DFT results

With HSE06 on r²SCAN geometries, we obtain for a metal with a share of the trapped electrons at an O vacancy holding one H (charge -1; with two electrons trapped on metals) in amorphous In-Ga-Zn-O (In:Ga:Zn = 1:3:6) (remark: such values missed their lab check; a learned potential made the glass; some sites may ionize in a larger cell; some sites aren't minima in HSE06; some sites include a lasting rearrangement of the glass; most sites are probably less stable than at charge +1) a mean absolute ⁷¹Ga quadrupolar coupling constant C_Q over 23 sites where that atom is Ga of 20.8 MHz, a smallest absolute ⁷¹Ga NQCC (C_Q) across 23 sites where that atom is Ga of 8.3 MHz, a maximum magnitude of C_Q(⁷¹Ga) over 23 such Ga sites of 31.2 MHz and a site-to-site variation (1σ) in the magnitude of the ⁷¹Ga nuclear quadrupole coupling constant C_Q among 23 gallium sites of 6.0 MHz. Calculations on the metal atom (of those within 4 Å) whose 1s level changes most at an O vacancy (charge +2) in amorphous Ga-Zn oxide (Ga:Zn = 1:5) with r²SCAN (remark: such values missed their lab check; a learned potential made the glass; some sites include a lasting rearrangement of the glass) yield a mean absolute ⁷¹Ga quadrupolar coupling constant C_Q over 4 sites where that atom is Ga of 52.9 MHz, a smallest absolute ⁷¹Ga NQCC (C_Q) across 4 sites where that atom is Ga of 23.7 MHz, a maximum magnitude of C_Q(⁷¹Ga) over 4 such Ga sites of 64.9 MHz and a site-to-site variation (1σ) in the magnitude of the ⁷¹Ga nuclear quadrupole coupling constant C_Q among 4 gallium sites of 19.6 MHz. With HSE06 on r²SCAN geometries, we obtain for the metal atom (of those within 4 Å) whose 1s level changes most at an O vacancy (charge +2) in amorphous In-Ga-Zn-O (In:Ga:Zn = 1:2:1) (remark: such values missed their lab check; a learned potential made the glass; some sites aren't minima in HSE06; some sites include a lasting rearrangement of the glass) a mean absolute ⁷¹Ga quadrupolar coupling constant C_Q over 16 sites where that atom is Ga of 30.1 MHz, a smallest absolute ⁷¹Ga NQCC (C_Q) across 16 sites where that atom is Ga of 10.1 MHz, a maximum magnitude of C_Q(⁷¹Ga) over 16 such Ga sites of 58.0 MHz, a site-to-site variation (1σ) in the magnitude of the ⁷¹Ga nuclear quadrupole coupling constant C_Q among 16 gallium sites of 14.0 MHz, a mean magnitude of the ⁷¹Ga quadrupole coupling constant C_Q over the 12 sites bonded to 4 O of 29.7 MHz and a mean magnitude of the ⁷¹Ga quadrupole coupling constant C_Q over the 3 sites bonded to 5 O of 22.6 MHz. With r²SCAN, we obtain for the metal atom (of those within 4 Å) whose 1s level changes most at an O vacancy (charge +2) in amorphous gallium zinc oxide with an atomic Ga:Zn ratio of 2:1 (remark: such values missed their lab check; a learned potential made the glass; some sites include a lasting rearrangement of the glass) a mean absolute ⁷¹Ga quadrupolar coupling constant C_Q over 22 sites where that atom is Ga of 26.9 MHz, a smallest absolute ⁷¹Ga NQCC (C_Q) across 22 sites where that atom is Ga of 13.3 MHz, a maximum magnitude of C_Q(⁷¹Ga) over 22 such Ga sites of 56.8 MHz and a site-to-site variation (1σ) in the magnitude of the ⁷¹Ga nuclear quadrupole coupling constant C_Q among 22 gallium sites of 10.7 MHz. With r²SCAN, we obtain for the nearest metal to an H on metal at interstitial H (charge -1) in amorphous In-Ga-Zn-O (In:Ga:Zn = 2:1:3) (remark: such values missed their lab check; a learned potential made the glass; some sites include a lasting rearrangement of the glass; most sites probably have a lower form) a mean absolute ⁷¹Ga quadrupolar coupling constant C_Q over 5 sites where that atom is Ga of 14.7 MHz, a smallest absolute ⁷¹Ga NQCC (C_Q) across 5 sites where that atom is Ga of 8.6 MHz, a maximum magnitude of C_Q(⁷¹Ga) over 5 such Ga sites of 25.9 MHz and a site-to-site variation (1σ) in the magnitude of the ⁷¹Ga nuclear quadrupole coupling constant C_Q among 5 gallium sites of 7.0 MHz.